Simulation summary

cubic Y2O3 in Ia-3, Zr-for-Y substitution adjacent to the O vacancy, defect charge +1, Y site with CN = 6, host d(Y–O) = 2.25–2.33 Å / r2SCAN meta-GGA (remark: such values missed their lab check, which had only other elements) / initial-state contribution to the Y 3d XPS binding-energy shift from the pristine crystal, averaged over 2 atoms 2.8 Å from the defect centre 0.35 eV / initial-state shift in Y 3d core-electron binding energy (ΔCEBE) from its perfect-crystal value, for a single atom 3.1 Å from the defect center 0.36 eV / initial-state shift in Y 3d core-electron binding energy (ΔCEBE) from its perfect-crystal value, for a single atom 3.6 Å from the defect center 0.37 eV / initial-state shift in Y 3d core-electron binding energy (ΔCEBE) from its perfect-crystal value, for a single atom 3.9 Å from the defect center 0.35 eV